PET-OMat-S (machine-learned potential) run on In5NP3As (Imm2) finished: E_f = -0.10 eV/atom
GGA-PBE run on Sc2GeSiO7 (Cm) finished: E_f = -2.85 eV/atom
MS2 run on NaMg4LaBi4 (P2/m) (remark: doubtful: it includes the strain energy of another functional's geometry) finished: E_f = -0.48 eV/atom
PET-OMAD-S (machine-learned potential) run on Nb3Te4 (P63/m) finished: E_f = -0.48 eV/atom
LAK run on HfTa2C3 (P2/m) (remark: doubtful: it includes the strain energy of another functional's geometry) finished: E_f = -0.83 eV/atom
GGA-PBE run on osbornite (TiN) (remark: doubtful: it includes the strain energy of another functional's geometry) finished: E_f = -1.78 eV/atom; vs observed: formation enthalpy -334 kJ/mol
PET-OMat-S (machine-learned potential) run on ZrTaN2 (P-3m1) finished: E_f = -1.18 eV/atom
MACE-MPA-0 (machine-learned potential) run on BaSrPb2O6 (Imm2) finished: E_f = -1.86 eV/atom
LAK run on hexagonal Na3Bi (P63/mmc) (remark: doubtful: it includes the strain energy of another functional's geometry) finished: E_f = -0.41 eV/atom; vs observed: formation enthalpy -190.5 kJ/mol
PBE+D3(BJ) run on Ga5AlN4P2 (Cm) (remark: doubtful: it includes the strain energy of another functional's geometry) finished: E_f = -0.51 eV/atom
PET-OMat-S+D3(BJ) (machine-learned potential) run on chalcopyrite AgGaS2 (I-42d) finished: E_f = -0.58 eV/atom; vs observed: formation enthalpy -302.8 kJ/mol (298 K, EMF)
GGA-PBEsol run on Hf3ZrO8 (P1) finished: E_f = -3.54 eV/atom
revPBE+D3(BJ) run on InGa2Al2As5 (I-4m2) (remark: doubtful: it includes the strain energy of another functional's geometry) finished: E_f = -0.29 eV/atom
r²SCAN run on Pb2SnS2Se (P3m1) (remark: doubtful: it includes the strain energy of another functional's geometry) finished: E_f = -0.60 eV/atom
PET-MAD-S 1.6 (machine-learned potential) run on Cs3KCl4 (Pm-3m) finished: E_f = -2.23 eV/atom
PET-OMAD-S (machine-learned potential) run on GeAlAsSe (P4/mmm) finished: E_f = -0.25 eV/atom
GGA-PBEsol run on Mg4SeSTe2 (Pm) finished: E_f = -1.04 eV/atom
GGA-PBE run on NaLaO2 (I41/amd) finished: E_f = -2.66 eV/atom
GGA-PBE run on TiVSi4 (Amm2) finished: E_f = -0.40 eV/atom
LDA run on orthorhombic Sb2Se3 (Pnma), atomically thin sheet, 1L finished: E_f = -0.12 eV/atom
GGA-PBEsol run on cubic BaF2 (Fm-3m) (remark: doubtful: it includes the strain energy of another functional's geometry) finished: E_f = -3.86 eV/atom; vs observed: formation enthalpy -286.9 kcal/mol (single crystal, 298 K)
GGA-PBE run on Sr2ZrTiO6 (I4/m) (remark: doubtful: it includes the strain energy of another functional's geometry) finished: E_f = -3.21 eV/atom
SevenNet-l3i5 (machine-learned potential) run on Ga2AlSbAs2 (I-4m2) finished: E_f = -0.31 eV/atom
WC run on Ba2ZrRuO6 (P4/mmm) (remark: doubtful: it includes the strain energy of another functional's geometry) finished: E_f = -2.78 eV/atom